With r2SCAN, we obtain for Ag₄Mg₅Zr [P4/mmm, tetragonal] a Zr 4d orbital occupancy per atom of 3.5, a centre of gravity of the occupied Zr 4d states with respect to the Fermi energy of -1.19 eV, an Ag 4d orbital occupancy per atom of 9.9 and a centre of gravity of the occupied Ag 4d states with respect to the Fermi energy of -5.34 eV.
With r2SCAN+rVV10, we obtain for C₆H₆ClN₃O₂ [Pc, monoclinic] a N 2p orbital occupancy per atom of 3.8, a VBM-referenced center of mass of the occupied N 2p partial DOS of -4.27 eV, a Cl 3p orbital occupancy per atom of 5.0 and a VBM-referenced center of mass of the occupied Cl 3p partial DOS of -2.82 eV.
With r2SCAN+U, we obtain for CoO₄Sr₂ [Pmmn, orthorhombic] a Co 3d orbital occupancy per atom of 6.7, a centre of gravity of the occupied Co 3d states with respect to the Fermi energy of -5.43 eV, an O 2p orbital occupancy per atom of 5.1 and a centre of gravity of the occupied O 2p states with respect to the Fermi energy of -2.58 eV.
With r2SCAN, we obtain for Mg₁₅Y₂Zn₂ [R3̄m, rhombohedral] an Y 4d orbital occupancy per atom of 2.7, a centre of gravity of the occupied Y 4d states with respect to the Fermi energy of -1.17 eV, a Zn 3d orbital occupancy per atom of 10 and a centre of gravity of the occupied Zn 3d states with respect to the Fermi energy of -7.11 eV.
Calculations on F₄GeTl₂ [Fmm2, orthorhombic] with r2SCAN yield a Ge 4p orbital occupancy per atom of 1.1, a VBM-referenced center of mass of the occupied Ge 4p partial DOS of -3.41 eV, a F 2p orbital occupancy per atom of 5.6 and a VBM-referenced center of mass of the occupied F 2p partial DOS of -3.83 eV.
With r2SCAN, we obtain for LaRuSn₂ [Cmcm, orthorhombic] a La 5d orbital occupancy per atom of 2.2, a centre of gravity of the occupied La 5d states with respect to the Fermi energy of -2.35 eV, a La 4f orbital occupancy per atom of 0.2, a centre of gravity of the occupied La 4f states with respect to the Fermi energy of -1.53 eV, a Ru 4d orbital occupancy per atom of 7.5 and a centre of gravity of the occupied Ru 4d states with respect to the Fermi energy of -1.81 eV.
With r2SCAN, we obtain for CaHSbZn [P3m1, trigonal] a Zn 3d orbital occupancy per atom of 10, a VBM-referenced center of mass of the occupied Zn 3d partial DOS of -7.63 eV, a Sb 5s orbital occupancy per atom of 1.8, a VBM-referenced center of mass of the occupied Sb 5s partial DOS of -9.37 eV, a Sb 5p orbital occupancy per atom of 4.8 and a VBM-referenced center of mass of the occupied Sb 5p partial DOS of -2.33 eV.
Calculations on Ir₂NTi₆ [C2/m, monoclinic] with r2SCAN yield a Ti 3d orbital occupancy per atom of 2.8, a centre of gravity of the occupied Ti 3d states with respect to the Fermi energy of -1.98 eV, an Ir 5d orbital occupancy per atom of 7.9, a centre of gravity of the occupied Ir 5d states with respect to the Fermi energy of -3.22 eV, a N 2p orbital occupancy per atom of 4.1 and a centre of gravity of the occupied N 2p states with respect to the Fermi energy of -5.67 eV.
With r2SCAN, we obtain for Na2Er2O(BO3)2 [P21/c] an Er 5d orbital occupancy per atom of 1.2, a VBM-referenced center of mass of the occupied Er 5d partial DOS of -2.74 eV, a B 2p orbital occupancy per atom of 1.1, a VBM-referenced center of mass of the occupied B 2p partial DOS of -4.32 eV, an O 2p orbital occupancy per atom of 5.0 and a VBM-referenced center of mass of the occupied O 2p partial DOS of -2.34 eV.
With r2SCAN, we obtain for AgGe₂S₆Y [C2/c, monoclinic] a S 3p orbital occupancy per atom of 4.6 and a VBM-referenced center of mass of the occupied S 3p partial DOS of -2.61 eV.
Calculations on C₂₂H₂₈N₂NiO₁₀ [P1̄, triclinic] with r2SCAN+rVV10 yield a C 2p orbital occupancy per atom of 2.7, a VBM-referenced center of mass of the occupied C 2p partial DOS of -5.26 eV, an O 2p orbital occupancy per atom of 4.8 and a VBM-referenced center of mass of the occupied O 2p partial DOS of -4.31 eV.
With r2SCAN+U, we obtain for CoCsO₈Se₂ [P1̄, triclinic] an O 2p orbital occupancy per atom of 4.9 and a VBM-referenced center of mass of the occupied O 2p partial DOS of -2.19 eV.
Calculations on Al₃Ir₂Rh [P4/mmm, tetragonal] with r2SCAN yield a Rh 4d orbital occupancy per atom of 8.5, a centre of gravity of the occupied Rh 4d states with respect to the Fermi energy of -3.70 eV, an Ir 5d orbital occupancy per atom of 8.2, a centre of gravity of the occupied Ir 5d states with respect to the Fermi energy of -4.13 eV, an Al 3p orbital occupancy per atom of 2.1 and a centre of gravity of the occupied Al 3p states with respect to the Fermi energy of -5.45 eV.
Calculations on As₄BaBi₆O₂₀ [P1̄, triclinic] with r2SCAN yield a Ba 5p orbital occupancy per atom of 5.9, a VBM-referenced center of mass of the occupied Ba 5p partial DOS of -9.99 eV, a Bi 6s orbital occupancy per atom of 1.8, a VBM-referenced center of mass of the occupied Bi 6s partial DOS of -7.78 eV, a Bi 6p orbital occupancy per atom of 1.3 and a VBM-referenced center of mass of the occupied Bi 6p partial DOS of -3.34 eV.
Calculations on GaHfIrNi [I4̄m2, tetragonal] with r2SCAN yield a Ga 4s orbital occupancy per atom of 1.1, a centre of gravity of the occupied Ga 4s states with respect to the Fermi energy of -7.78 eV, a Ga 4p orbital occupancy per atom of 2.5 and a centre of gravity of the occupied Ga 4p states with respect to the Fermi energy of -4.01 eV.
Calculations on CGaLaY₂ [P4/mmm, tetragonal] with r2SCAN yield a Ga 4p orbital occupancy per atom of 2.6, a centre of gravity of the occupied Ga 4p states with respect to the Fermi energy of -0.95 eV, a C 2p orbital occupancy per atom of 3.3 and a centre of gravity of the occupied C 2p states with respect to the Fermi energy of -1.93 eV.